Q: What does r2SCAN+rVV10 give for Ba₂AgBi₂ (C2/m)?
A: The theoretical fundamental gap including spin–orbit effects is 0.00 eV.

Q: What does HSE06 give for Y₆BiAs₃P₂ (C2/m)?
A: The theoretical fundamental gap including spin–orbit effects is 0.00 eV.

Task: estimate the r2SCAN+U result for Sr3FeSb2O9 (C2/m).
Answer: theoretical fundamental gap including spin–orbit effects 0.00 eV

Task: estimate the r2SCAN result for Zr₂BiAs (R-3m).
Answer: theoretical fundamental gap including spin–orbit effects 0.00 eV

Q: What does r2SCAN give for Y₈PtIn₂ (C2/m)?
A: The theoretical fundamental gap including spin–orbit effects is 0.00 eV.

Q: What does r2SCAN give for Ag₂Au₈Zn₃ (Cmmm)?
A: The theoretical fundamental gap including spin–orbit effects is 0.00 eV.

Task: estimate the r2SCAN result for ZrTaNb (Imma).
Answer: theoretical fundamental gap including spin–orbit effects 0.00 eV

Task: estimate the r2SCAN result for Ba₂LaTeO₆ (C2/m).
Answer: theoretical fundamental gap including spin–orbit effects 0.00 eV

Task: estimate the r2SCAN result for AgInSbS₄ (Imma).
Answer: theoretical fundamental gap including spin–orbit effects 0.00 eV

Q: What does r2SCAN give for FeRhAu (Cmcm)?
A: The theoretical fundamental gap including spin–orbit effects is 0.00 eV.

Task: estimate the HSE06 result for SrAu₃Sb₂ (P-1).
Answer: theoretical fundamental gap including spin–orbit effects 0.00 eV

Task: estimate the r2SCAN result for BaMgAg2Au4 (R-3m).
Answer: theoretical fundamental gap including spin–orbit effects 0.00 eV

Task: estimate the r2SCAN result for Fe₅IrPt₄ (Pmmm).
Answer: theoretical fundamental gap including spin–orbit effects 0.00 eV

Task: estimate the HSE06 result for ScInPo₂ (R-3m).
Answer: theoretical fundamental gap including spin–orbit effects 0.00 eV

Task: estimate the r2SCAN result for Ba2AgAu3Ge4 (P-4m2).
Answer: theoretical fundamental gap including spin–orbit effects 0.00 eV

Task: estimate the r2SCAN result for Ta4Rh5In (P4/mmm).
Answer: theoretical fundamental gap including spin–orbit effects 0.00 eV

Task: estimate the r2SCAN result for LaYAuZn (P4mm).
Answer: theoretical fundamental gap including spin–orbit effects 0.00 eV

Task: estimate the HSE06 result for CsPb2F7 (Cmmm).
Answer: theoretical fundamental gap including spin–orbit effects 0.00 eV

Task: estimate the r2SCAN result for Ti2NiIrCu2Ga2 (P-4m2).
Answer: theoretical fundamental gap including spin–orbit effects 0.00 eV

Q: What does r2SCAN give for La₂PdPt₃Al₂ (P3m1)?
A: The theoretical fundamental gap including spin–orbit effects is 0.00 eV.

Task: estimate the HSE06 result for Nb3PTe3 (P63/m).
Answer: theoretical fundamental gap including spin–orbit effects 0.00 eV

Q: What does r2SCAN give for Sr₂PtCuIn₄ (Amm2)?
A: The theoretical fundamental gap including spin–orbit effects is 0.00 eV.

Q: What does r2SCAN give for BaNiPu₂N₄ (Cmcm)?
A: The theoretical fundamental gap including spin–orbit effects is 0.00 eV.

Task: estimate the r2SCAN result for Pt₃Bi₂Sb₂ (P2₁/c).
Answer: theoretical fundamental gap including spin–orbit effects 0.00 eV

Task: estimate the r2SCAN result for CsCmW2O8 (C2/c).
Answer: theoretical fundamental gap including spin–orbit effects 3.02 eV

Q: What does r2SCAN give for Ba2NiIrZn6 (R-3m)?
A: The theoretical fundamental gap including spin–orbit effects is 0.00 eV.

Q: What does HSE06 give for Pd9In2Te (P4/mmm)?
A: The theoretical fundamental gap including spin–orbit effects is 0.00 eV.

Q: What does r2SCAN+rVV10 give for CsMo₆Te₇ (R-3)?
A: The theoretical fundamental gap including spin–orbit effects is 0.00 eV.

Task: estimate the r2SCAN result for Sc₃Rh₂Au (P4/mmm).
Answer: theoretical fundamental gap including spin–orbit effects 0.00 eV

Task: estimate the HSE06 result for Gd₃AcV₄O₁₆ (C222).
Answer: theoretical fundamental gap including spin–orbit effects 4.51 eV

Q: What does r2SCAN give for Sc3WFe8 (R3m)?
A: The theoretical fundamental gap including spin–orbit effects is 0.00 eV.

Task: estimate the r2SCAN result for CoIr₃ (Cmmm).
Answer: theoretical fundamental gap including spin–orbit effects 0.00 eV